Simulation summary

| formula | space group | system | method | remark | surface energy [J/m^2] |
|---|---|---|---|---|---|
| Ag4Zn3 | I4/mmm, no. 139 | (100) surface, 4.6 Å thick film | PET-MAD-S 1.6 (machine-learned potential) | - | 1.10 |
| Sr2NiO3Cl | P4/nmm, no. 129 | (100) surface, 3.8 Å thick film | HISS | doubtful: it includes the strain energy of another functional's geometry | 0.72 |
| Fe4Co3 | R-3m, no. 166 | (0001) surface, 17.0 Å thick film | PET-OMat-S (machine-learned potential) | - | 2.50 |
| Zr2TiIr2In3 | Amm2, no. 38 | (010) surface, 6.4 Å thick film | HSE06 | doubtful: it includes the strain energy of another functional's geometry | 2.02 |
| In2AlNAs2 | I-4m2, no. 119 | (100) surface, 5.9 Å thick film | r2SCAN | - | 0.82 |
| PtGeTe | Pca21, no. 29 | (100) surface, 12.5 Å thick film | rev-vdW-DF2 | - | 1.07 |
| Cs2BaCd2Te4 | C2/m, no. 12 | (010) surface, 4.7 Å thick film | PBEsol+D3(BJ) | doubtful: it includes the strain energy of another functional's geometry | 0.48 |
| MgCuP | P4/nmm, no. 129 | (001) surface, 6.1 Å thick film | sX-LDA | doubtful: it includes the strain energy of another functional's geometry | 0.89 |